Computed values

HfZrO$_{4}$ in Pc, Sc$_\text{Hf}$ center, polar orthorhombic phase, Hf and Zr in alternate (001) planes, charge +1, spin 1, about C1 symmetry, nucleus: O with 2 Zr at 2.06 to 2.14 Å and 1 Hf at 2.15 Å, 2.68 Å from the atom with the most spin
functional: r2SCAN on HSE06 geometries
remark: a lower, rearranged state exists; in a test radical the isotropic part was over 25% off the all-electron value
¹⁷O isotropic hyperfine coupling constant: -4.21 MHz
¹⁷O anisotropic hfi parameter (A∥ − a)/2: -5.20 MHz